Computed values

## AgPt (P-3m1), (10-11) slab, t_film = 9.3 Å
r2SCAN results
density of states N(E) averaged over approximately EF ± 0.2 eV: 0.763 states/eV per atom

## Pd3Ca2 (P4/mbm), (100) slab, t_film = 14.0 Å
PBEsol results
density of states N(E) averaged over approximately EF ± 0.2 eV: 0.364 states/eV per atom

## AlFe3Si2 (P4/mmm), (110) slab, t_film = 7.8 Å
r2SCAN results
density of states N(E) averaged over approximately EF ± 0.2 eV: 0.566 states/eV per atom
spin polarization P close to the Fermi level: -31.77 %
largest atomic spin magnetic moment: 2.240 μ_B

## Ti2TaGe (P4/mmm)
LDA results
density of states N(E) averaged over approximately EF ± 0.2 eV: 0.824 states/eV per atom
average electron speed at the Fermi level: 2.932 10⁵ m/s

## HfSc4N4 (R-3m), (10-11) slab, t_film = 5.5 Å
HSE03 results
density of states N(E) averaged over approximately EF ± 0.2 eV: 0.585 states/eV per atom

## Mg2Ga (P-62m), (10-10) surface, 20.1 Å film
PBEsol results
density of states N(E) averaged over approximately EF ± 0.2 eV: 0.333 states/eV per atom

## BiNiZr (Cmcm), freestanding sheet, layer count 1
LDA results
density of states N(E) averaged over approximately EF ± 0.2 eV: 0.590 states/eV per atom

## Ag2Ba4N, (010)-oriented slab, film thickness ~12 Å, plane indexed on the ordered lattice
HSE06 results
density of states N(E) averaged over approximately EF ± 0.2 eV: 0.722 states/eV per atom

## Ag8Cu (P-31m), (0001) surface, 6.9 Å film
BEEF-vdW results
remark: doubtful
density of states N(E) averaged over approximately EF ± 0.2 eV: 0.268 states/eV per atom

## VTi3, (110)-oriented slab, slab thickness of about 11 Å
HSE06 results
remark: doubtful: the average over energy may be far from the value at the Fermi level itself, and can even change the other way
density of states N(E) averaged over approximately EF ± 0.2 eV: 0.705 states/eV per atom

## Sn6Rh4La (I-42m), (001) slab, t_film = 14.4 Å
r2SCAN results
density of states N(E) averaged over approximately EF ± 0.2 eV: 0.516 states/eV per atom

## Pd5Ir (P-6m2), (11-20) slab, t_film = 8.2 Å
HSE06 results
density of states N(E) averaged over approximately EF ± 0.2 eV: 1.095 states/eV per atom

## TaLaGe, (100)-oriented slab, slab thickness of about 8 Å, indexed in the ordered cell, La atoms nearest the surface replaced with Y
r2SCAN results
density of states N(E) averaged over approximately EF ± 0.2 eV: 0.750 states/eV per atom

## W4Ti (I4/m), (110) slab, t_film = 14.9 Å
PBEsol results
density of states N(E) averaged over approximately EF ± 0.2 eV: 0.750 states/eV per atom

## Al3Ga2 (R-3m), (10-11) slab, t_film = 7.5 Å
PBEsol results
remark: doubtful
density of states N(E) averaged over approximately EF ± 0.2 eV: 0.358 states/eV per atom

## Mn2Ga2Sn (P-3m1), (0001) surface, 9.9 Å film
PBEsol results
density of states N(E) averaged over approximately EF ± 0.2 eV: 0.841 states/eV per atom
spin polarization P close to the Fermi level: -37.79 %
largest atomic spin magnetic moment: 2.714 μ_B

## Pt7Ti (I4/mmm), (100) slab, t_film = 5.8 Å
SG4 results
density of states N(E) averaged over approximately EF ± 0.2 eV: 1.084 states/eV per atom

## AuNi2PtSc4 (R-3m), (10-10) slab, t_film = 5.3 Å
HSE06 results
density of states N(E) averaged over approximately EF ± 0.2 eV: 0.571 states/eV per atom

## titanium monoselenide (P-6m2), (11-20) slab, t_film = 8.4 Å
r2SCAN results
density of states N(E) averaged over approximately EF ± 0.2 eV: 0.608 states/eV per atom

## GaAg2Sr2 (C2/c)
HSE06 results
density of states N(E) averaged over approximately EF ± 0.2 eV: 0.513 states/eV per atom

## MoW4Ta5 (P4/mmm)
HSE06 results
density of states N(E) averaged over approximately EF ± 0.2 eV: 0.624 states/eV per atom

## Zr4AuAg (P4/mmm), (110) surface, 9.2 Å film
HSE06 results
density of states N(E) averaged over approximately EF ± 0.2 eV: 1.045 states/eV per atom

## In4TaTi5 (P4/mmm), (101) slab, t_film = 11.7 Å
r2SCAN+D3(BJ)-ATM results
density of states N(E) averaged over approximately EF ± 0.2 eV: 1.025 states/eV per atom

## Y2TeS (P63/mmc), (11-20) slab, t_film = 10.0 Å
r2SCAN+SOC results
density of states N(E) averaged over approximately EF ± 0.2 eV: 0.600 states/eV per atom